Simulation summary

r²SCAN+rVV10 predicts that a gain peak (mostly the antisymmetric deformation of CH3 bonded to Si) in the infrared difference spectrum (after less before, reacting groups only, field normal to the surface, 20 cm-1 line width) of the step Si-H* + SiMe3(NMe2) → Si-SiMe3* + HNMe2 on H/Si0.5Ge0.5(100)-(2×1) with two H per dimer (one on each atom) (in-plane cell area of 1.2 nm²) (remark: not checked against measurements; one random arrangement of the alloy; the product may have lower forms) has an IR band strength gained per cell, quoted for a single line with the same peak height of 5.1 km/mol.

r²SCAN predicts that an In atom (neighbours O at 2.10, 2.12, 2.13 and 2.23 Å; H at 1.84 Å; nearest metal In at 3.14 Å; 1.84 Å from the defect) at interstitial H (charge -1; as H on metal; nearest metals In at 1.8 Å, In at 2.0 Å, In at 3.1 Å, In at 3.2 Å and In at 3.2 Å) in In2O3 (amorphous) (remark: not checked against measurements; a learned potential made the glass; usually not the lowest form at this charge; without the cell's charged background, about 0.2 eV higher per unit of positive charge; with the core hole its sign may differ) has a ΔEB(In 1s, initial state) with respect to the pristine-film In average of -0.03 eV and an In 1s BE shift (initial state only, same atom, defective minus pristine) of -0.19 eV.

HSE gives an O vacancy near the interface of ZrO2/SiO2 on Si(001) (2.3 Å into the amorphous SiO2 from interface 3, the second interface of SiO2 with ZrO2, at a site bonded to 2 Si, Fermi level at the VBM of Si, against O2 molecules) (remark: one site in one model; not checked against measurements) an E_f (q = 0) of 5.64 eV.

RPBE at r²SCAN's lattice gives C_As–H_i in Al1 As1 (charge 0, C3v symmetry, local vibrational mode: the 3rd highest of 9, a bend or wag of H across its bond to C, 2-fold degenerate) a harmonic vibrational frequency (64-site supercell, single k-point) of 562 cm⁻¹.

HSE06 on r²SCAN geometries predicts that a Ga atom (bonded to 4 O at 1.83 to 1.86 Å) in amorphous In-Ga-O with In:Ga = 2:1 (quenched, defect-free, sample ID 7) (remark: such values missed their lab check; a learned potential made the glass) has a ⁷¹Ga C_Q of -21.0 MHz.

rev-vdW-DF2 gives additional Cl adatom on Al/Rh-terminated RhAl(110) already covered with 5.9 Cl per nm² (in-plane cell area 1.01 nm²) a net charge of the adsorbed species by Bader analysis of -0.62 e, a work function shift upon adsorption of 0.02 eV and a largest harmonic frequency of the adsorbed species of 232 cm⁻¹.

RPBE on rescaled rev-vdW-DF2 geometries predicts that subsurface H interstitial in Pt(111) (2.1 H nm⁻², minimum-energy site for 2.15 Å ≤ depth ≤ 4.3 Å) has an absorption energy of H relative to ½ H2(g) (negative = exothermic) of 0.69 eV.

rev-vdW-DF2 gives the reaction CH3NC* → CH2NC* + H* on Ni-terminated δ-Ni2Si(100) (axes b < a < c) precovered with 15.3 Si per nm² (1.05 nm² cell) (remark: not checked against measurements) a ΔE_rxn (species adsorbed separately) of 0.08 eV.

HSE gives F on O's site in amorphous In-Ga-Zn oxide (In:Ga:Zn = 1:1:2) (at an O site originally bonded to Zn at 1.94 Å, Zn at 2.00 Å, In at 2.12 Å, Ga at 2.14 Å) (remark: a learned potential made the glass; not checked against measurements; one site in one model; includes a lasting rearrangement of the glass) a Fermi level, counted upwards from the conduction band minimum, at which the ion takes two electrons and parts into a neutral O vacancy and a distant ion (charge +1) of 0.27 eV.

r²SCAN molecular dynamics gives the recoil ejection of TiO4 from the surface of initially adsorbate-free TiN(100) slab with O added at an areal density of 8.4 nm⁻² (TiO4 (bridging ligands included) given a 29.64 eV kick normal to and out of the surface, 1 Ti-N and 4 O-Ti bonds to the surface, Ti lying 0.25 Å below the top atom, 0.71 nm² lateral cell, 0 K, one MD run) a pull-back force on TiO4 at 114.72 fs of 0.57 eV/Å.

HSE06 ΔSCF on r²SCAN+rVV10 geometries gives a surface O atom (bonded to 2 Al, and to In of the adsorbate; 0.2 Å below the adsorbate-free surface's top heavy atom) beside reacted InMe3 (split into C2H6In (on O) and CH3 (on Al)) on clean surface of Al2O3 in the amorphous phase (0.90 nm⁻² coverage) (remark: its lab check passed, but had no case like this; one small patch, and a learned potential made the glass; other products may be lower) a BE(O 1s) relative to E_vac of the surface prior to adsorption (single-line experimental calibration) of 536.43 eV and an O 1s core-level shift with respect to the substrate line of -0.40 eV.

ωB97M-V/SMD//B3LYP-D4 with 12 explicit outer waters and a learned potential's vibrations gives the aqueous conversion of [Mg(C2HO4)(H2O)4]⁺ (octahedral, singlet, ligand bound by 2 carboxyl O, protonated at carboxyl O) to [Mg(C2HO4)(H2O)5]⁺ (octahedral, singlet, ligand bound by 1 carboxyl O, protonated at carboxyl O) (balanced by liquid water; ligand, in any protonation state: oxalate) (remark: not checked against measurements; unsure by about 10 kJ/mol) a ΔG° at 25 °C of 6.0 kJ mol⁻¹.

transition-state theory with Eckart tunneling on PBE0-D3(BJ)//ωB97X-D3(BJ) predicts that the protolytic elimination of HF from Ru(OH)2F3 + H2O to form Ru(OH)3F2 in the gas phase (remark: the same calculation in ωB97M-V missed its lab check on rates) has a log10 rate constant (cm3 molecule-1 s-1, 100 °C, high-P limit) of -14.5, a log10 rate constant (cm3 molecule-1 s-1, 200 °C, high-P limit) of -14.3, a log10 rate constant (cm3 molecule-1 s-1, 300 °C, high-P limit) of -14.2 and a log10 rate constant (cm3 molecule-1 s-1, 400 °C, high-P limit) of -14.1.

r²SCAN gives Cl on Si's site near Si on Ti's site in Ti5Si3 [P63/mcm] (replacing one 4d Ti atom) (remark: not checked against measurements; probably only metastable against splitting into two defects) a formation energy relative to that of off-center Cl on Ti's site, at the 4d Ti site of -1.11 eV.

r²SCAN+rVV10 gives free-standing SnO2 in the rutile structure (P42/mnm, (101) slab, thickness = 3 cation layers) (clean surface) (remark: not checked against measurements) a surface stress f along the 4.75 Å cell axis (f > 0 for tension) of 2.82 N/m, a τ⊥ (surface stress normal to the 4.75 Å cell edge, tension positive) of 3.15 N/m and a magnitude of the surface shear stress along the 4.75 Å cell edge of 0.00 N/m.

harmonic transition-state theory on r²SCAN+rVV10//rev-vdW-DF2 gives the reaction Ru(acac)2(CO)2* → Ru(CH3C(O)CHC(CH2)O)(acac)(CO)2* + H* on Ru(0001) precovered with 7.5 O per nm² (1.59 nm² cell, acac: acetylacetonate) (remark: the same calculation in rev-vdW-DF2 missed its lab check on clean surfaces' barriers; may be too fast, as any rise to the separated fragments isn't counted) a log10 kf(200 °C) in s⁻¹ of 12.6, a log10 kf(300 °C) in s⁻¹ of 12.6 and a log10 kf(400 °C) in s⁻¹ of 12.7.

r²SCAN+rVV10//rev-vdW-DF2 gives the reaction CoH(PF3)4* → CoH(PF3)3* + PF3* on Si-terminated CoSi2(111) precovered with 4.7 I per nm² (1.49 nm² cell) (remark: the same calculation in rev-vdW-DF2 missed its lab check on clean surfaces' barriers; only an estimate, as no saddle converged) an activation energy (Ea) relative to the adsorbed reactant state of 2.22 eV, a TS energy vs. gas-phase reactant of 1.64 eV and a transition-state destabilization relative to the clean surface, both energies referenced to the gas (positive = less stable) of 0.35 eV.

rev-vdW-DF2 predicts that Si(CH3)2 adsorbed on the Al/Cu-terminated (101) surface of θ-CuAl2 has a d(Si_ads–Cu_surf), shortest of 2.29 Å, a d(Si_ads–Al_surf), shortest of 2.51 Å, a C–H bond length in the adsorbate of 1.10 Å and a C–Si bond length in the adsorbate of 1.89 Å.

ωB97M-V/SMD//B3LYP-D4 predicts that breaking of the Si-Si bond in SiH2(NH2)-SiH3 by HF2⁻ in water (silicon-rich nitride modelled as a cluster) (3 additional explicit water molecules, 1 M etchant, associative mechanism) (remark: this method missed its lab check) has an effective activation Gibbs energy at 25 °C (maximum rise above the lowest preceding minimum, reactants included) of 40.0 kJ mol⁻¹, a log10 of the pseudo-first-order Eyring rate constant per bond in s⁻¹ at 25 °C and 1 mol/L etchant of 5.8 and a log_10 of the per-bond second-order Eyring rate constant (M⁻¹ s⁻¹) at 25 °C in the dilute limit of 5.8.

RPBE on rescaled r²SCAN geometries gives a freestanding 0.67-nm-thick (100)-oriented thin film of Nb1 P1 [I41md] (slab of 4 atomic layers, ordered Cl adlayer (2.6 atoms/nm²) on the top surface, 300 K, transport along [010]) (remark: not checked against measurements) a Sharvin conductance per unit width with EF shifted by -0.2 eV of 3.46 G₀/nm, a Sharvin conductance per unit width with EF shifted by -0.1 eV of 3.38 G₀/nm, a Sharvin conductance per unit width with EF shifted by +0.1 eV of 3.61 G₀/nm and a Sharvin conductance per unit width with EF shifted by +0.2 eV of 2.92 G₀/nm.

r²SCAN predicts that S_Sb in Ga1 Sb1 (lowest-energy configuration for each charge state) (remark: not checked against measurements) has a relaxation volume of the defect with charge +1, electron chemical potential at the VBM of -11.7 Å³, a ΔV_rel (q = +1, EF = EC) of 10.9 Å³, a change in formation energy per unit tensile biaxial strain in the (001) plane for charge state +1 with the Fermi level at the valence band maximum of 45 meV/% and a dE^f/dε under [110] uniaxial tension, charge state +1, EF = EV of 22 meV/%.

HSE06 on r²SCAN geometries gives an In atom (bonded to 6 O; to 5 O without the defect; 2.80 Å from the defect) at interstitial H (charge -1; as a hydroxyl; nearest metals Ga at 2.5 Å, In at 2.6 Å, In at 2.7 Å, Zn at 2.8 Å and In at 2.8 Å) in amorphous In-Ga-Zn oxide (In:Ga:Zn = 3:1:1) (remark: such values missed their lab check, which had only other elements; a learned potential made the glass; it may ionize in a larger cell; metals trap two of the electrons, and in HSE06 such forms are almost never as stable as charge +1; the sign means little, as η is near 1) a ¹¹⁵In nuclear quadrupole coupling constant (C_Q) of -225 MHz.

r²SCAN-D4/SMD//B3LYP-D4 with no outer waters gives the aqueous conversion of [Sr(C3H3O4)(H2O)6]⁺ (dodecahedral, singlet, ligand bound by 2 carboxyl O, protonated at carboxyl O) to [Sr(C3H3O4)(H2O)7]⁺ (square antiprismatic, singlet, ligand bound by 1 carboxyl O, protonated at carboxyl O) (balanced by liquid water; ligand, in any protonation state: malonate) (remark: not checked against measurements) a ΔG° at 25 °C of 1.0 kJ mol⁻¹.

r²SCAN-D4/SMD//B3LYP-D4 predicts that the reaction of Si(OH)3-OPO(OH)2 (phosphosilicate glass model cluster) with H2F3⁻ in water to break the Si–O bond (3 additional explicit water molecules, 1 M etchant, associative mechanism) (remark: this method missed its lab check) has a ΔG of the product complex vs. separated reactants (25 °C) of -50.6 kJ mol⁻¹.